An O atom (bonded to 3 Ga; 3.14 Å from the defect) at an O vacancy (charge 0; the missing O was bonded to 3 In and 1 Ga; nearest metals Ga at 1.6 Å, In at 1.8 Å, In at 2.6 Å, In at 2.7 Å and Ga at 3.2 Å) in amorphous multicomponent oxide with In, Ga and Zn cations in a mole ratio of 1:4:1 was studied in LAK on r2SCAN geometries (remark: such values missed their lab check; a learned potential made the glass), where its ¹⁷O QCC (C_Q) equals 3.19 MHz.
Within LDA, perovskite SrHfO3 with 2 K for Sr and 1 O vacancy in 8 formula units (lowest arrangement found, stress-free, space group Pm, pseudocubic axes a ≤ b ≤ c, single domain at 0 K and fixed strain) (remark: not checked against measurements) is found to have an a-axis relative permittivity between −1 and +1 MV/cm of 27.6, a change in a-axis polarization from 0 to 1 MV/cm for the field polarity with the smaller response of 2.32 μC/cm2, an energy storage density (ESD) at 1 MV/cm in the stiffer of the ±a directions of 1.16 J/cm³, an a-axis polarisation induced by a field of 1 MV/cm in the more polarisable sense of 2.38 μC/cm2 and an energy storage density at 1 MV/cm along the a axis, in the softer sense of 1.20 J/cm³.
The etch step (*O)SiF3 + HF(g) + NH3(g) → *OH + NH3(g) + SiF4(g) (HF breaking the last Si-O back bond, with NH3 as the proton's relay; once the site has reacted with 2 HF) on α-cristobalite SiO2(101) with 4.9 single Si-OH groups per nm² (cell area 1.63 nm²) was studied in r2SCAN+rVV10, where its zero-point correction to the activation barrier from the adsorbed state equals -0.10 eV, its zero-point correction to the apparent activation barrier, measured from the separated reactants equals 0.18 eV and its ΔZPE of reaction (separated reactants → separated products) equals 0.08 eV.
Within r2SCAN, Ca migration by the vacancy mechanism in MgO (space group Fm-3m) (path: the lowest for long-range travel, on Mg's site, paired with a vacancy of Mg, charge -2) (remark: a rival form or path lies close; not checked against measurements) is found to have a diffusion barrier at -1.5% volume change under isotropic (hydrostatic) strain of 2.396 eV, a diffusion barrier at +1.5% volume change under isotropic (hydrostatic) strain of 2.304 eV, an activation energy for migration in the most favorable orientation, (001) biaxial strain of -2% of 2.269 eV, an activation energy for migration in the most favorable orientation, (001) biaxial strain of +2% of 2.053 eV, an Em under [110] uniaxial stress at -1% strain (most favourable orientation) of 2.301 eV and an Em under [110] uniaxial stress at +1% strain (most favourable orientation) of 2.161 eV.
Cr interstitial migration in indium phosphide InP (path: the lowest for long-range travel, charge +1) was studied in r2SCAN (remark: this method missed its lab check), where its diffusion barrier at -1.5% volume change under isotropic (hydrostatic) strain equals 0.780 eV, its diffusion barrier at +1.5% volume change under isotropic (hydrostatic) strain equals 0.787 eV, its activation energy for migration in the most favorable orientation, (001) biaxial strain of -2% equals 0.750 eV, its activation energy for migration in the most favorable orientation, (001) biaxial strain of +2% equals 0.755 eV, its Em under [110] uniaxial stress at -1% strain (most favourable orientation) equals 0.772 eV and its Em under [110] uniaxial stress at +1% strain (most favourable orientation) equals 0.779 eV.
Within DD-PBE0 on HSE06 geometries, the vacancy-Ba pair (V_O–Ba_Hf) in monoclinic HfO2 (space group P21/c) (charge +1, spin 1/2, on the O site with 3 Hf at a mean 2.08 Å, about C1 symmetry, nucleus: Hf with 7 O at 2.02 to 2.32 Å, 4.81 Å from the atom with the most spin) (remark: this charge is never the stable one) is found to have a N↑ − N↓ in the atom's Voronoi cell of 0.000 electrons.
the reaction CH3CH2I* → CH2CH2I* + H* on Ru(0001) precovered with 1.3 dmpd per nm² (1.59 nm² cell, dmpd: 2,4-dimethylpentadienyl) was studied in harmonic transition-state theory on r2SCAN+rVV10//rev-vdW-DF2 (remark: the same calculation in rev-vdW-DF2 missed its lab check on clean surfaces' barriers; the saddle is mainly another motion than the bond's breaking; may be too fast, as any rise to the separated fragments isn't counted; a reactant or product has no intact minimum; further bonds break past the saddle), where its log10 of the forward rate coefficient in s⁻¹ at 200 °C equals 11.7, its log10 of the forward rate coefficient in s⁻¹ at 300 °C equals 11.9 and its log10 of the forward rate coefficient in s⁻¹ at 400 °C equals 12.1.
Sn interstitial migration in hafnium nitride HfN (space group Fm-3m) was studied in RPBE on r2SCAN geometries (remark: not checked against measurements), where its Em (3D) equals 2.94 eV, its formation energy of the highest transition state for Sn migration, referenced to bulk Sn equals 15.41 eV, its energy of the true interstitial relative to the lowest-energy configuration, in which it occupies a host site equals 2.69 eV and its direct interstitial hopping barrier (no intermediate substitutional configuration) equals 0.39 eV.
Within rev-vdW-DF2 on r2SCAN+rVV10 geometries, one N2 molecule in borosilicate glass (BSG) with 4 B atoms per 15 Si atoms (Si30B8O72 cell) (most stable site in a single supercell, center 3.52 Å from the nearest unperturbed host atom, shortest guest–host distance d(N–O) = 3.24 Å) (remark: not checked against measurements; the glass is a bond-switching model) is found to have an E_sol (vs. free gas, < 0 if bound) of -0.32 eV.
Within LAK on r2SCAN geometries, an O atom (bonded to 3 In and 1 Zn; 3.50 Å from the defect) at interstitial H (charge -1; as a hydroxyl; nearest metals In at 2.6 Å, In at 2.6 Å, In at 2.8 Å, In at 2.9 Å and Zn at 2.9 Å) in amorphous multicomponent oxide with In, Ga and Zn cations in a mole ratio of 10:1:1 (remark: such values missed their lab check; a learned potential made the glass; metals trap two of the electrons, and in HSE06 such forms are almost never as stable as charge +1; includes a lasting rearrangement of the glass) is found to have a ¹⁷O QCC (C_Q) of 3.74 MHz.
a bilayer of PtSSe (S-Pt-Se from the bottom) on GaS midway between AbbA BcA and AbbA CaB stacking (sites lettered from the bottom, anions in capitals, strained to a common lattice) was studied in optB86b-vdW (remark: not checked against measurements), where its electrostatic potential step Δφ across the slab (vacuum above minus below) equals 553.6 mV.
The reaction N-H* + Ta(NtBu)(NMe2)3 → N-Ta(NtBu)(NMe2)2* + HNMe2 (first ligand exchange) on β-Si3N4(0001) terminated with 6.0 NH2 and 6.0 NH groups per nm² (simulation cell of area 1.50 nm²) was studied in r2SCAN+rVV10 (remark: not checked against measurements), where its adsorption energy E_ads of the reactant (negative = exothermic) equals -0.92 eV, its reaction energy from separated reactants to separated products equals -0.67 eV, its ΔE_rxn from separated reactants to products still adsorbed on the surface equals -0.82 eV and its gaseous product desorption energy equals 0.16 eV.
Within TASK on r2SCAN geometries, the P-4m2 phase of GaAlAs2 with zinc substituted for 6.25% of its gallium atoms (6.8×10²⁰ dopants per cm³) (ordered alloy, neutral dopants in a periodic supercell, undoped r2SCAN lattice parameters, without SOC) (remark: the same calculation in HSE06 missed its lab check) is found to have an optical effective mass along c of the undoped host in the rigid-band approximation at the same hole concentration of 0.475 m_e and a m*_opt ⊥ c (rigid-band model of the undoped host at the same hole density) of 0.480 m_e.
Within HISS, H_i near the Si3N4/GaN interfaces (polar faces of GaN) (in GaN, 2.3 Å from the Ga-face GaN(0001)/Si3N4 interface (no. 1), bonded to 1 N for q = +1 and 2 Ga for q = -1) (remark: one site in one model; a metastable level in HSE06; the same calculation in HSE06 missed its lab check) is found to have an ε(0/-1) − E_VBM, GaN of 2.29 eV.
The Ga-P pair (Ga_i–P_N) in gallium nitride GaN (most favourable atomic arrangement for each defect charge) was studied in DD-r2SCAN (remark: not checked against measurements), where its lowest eigenvalue of the elastic dipole tensor in charge state +3, with the Fermi level at the VBM (positive for lattice expansion) equals 30.8 eV, its intermediate principal double-force moment of the defect (elastic dipole, positive = expansive), charge +3, Fermi level at the top of the valence band equals 39.0 eV and its maximum eigenvalue of the elastic dipole tensor Pij for q = +3 and EF = E_VBM (positive = expansive) equals 40.0 eV.
V migration by the interstitial mechanism in IrSi (space group Pnma) (axes b < a < c) was studied in r2SCAN, where its Bader atomic charge of vanadium in the transition-state configuration equals 1.24 e, its μ(V) at the transition state equals 0.89 μ_B, its defect relaxation volume in the saddle-point configuration equals 17.9 Å^3, its nearest vanadium-silicon distance at the transition state equals 2.34 angstrom and its nearest vanadium-iridium distance at the transition state equals 2.34 angstrom.